DFT results

According to DFT-r2SCAN, YZn17Al [R3m] has a colour CIELAB (L*) of 88, a colour CIELAB (a*) of -1, a colour CIELAB (b*) of -1 and a colour CIELAB (C*) of 2. According to r2SCAN+U+rVV10, Br6CrRb2Tl [P2_1/c] has an electrons per atom (filled shells, Rb 4p) of 6.0, a band centre from the valence band top (filled shells, Rb 4p) of -9.55 eV, an electrons per atom (filled shells, Tl 6s) of 1.9, a band centre from the valence band top (filled shells, Tl 6s) of -3.45 eV, an electrons per atom (filled shells, Tl 6p) of 0.9 and an electrons per atom (filled shells, Cr 3d) of 4.5.